Simulation summary

compound  space group  functional  states at the Fermi level per eV per atom of its element (Ba 5d)  states at the Fermi level per eV per atom of its element (P 3p)  states at the Fermi level per eV per atom of its element (I 5p)
Ba₃PI₂  C2/m, No. 12  r2SCAN+rVV10  0.73  0.058  0.031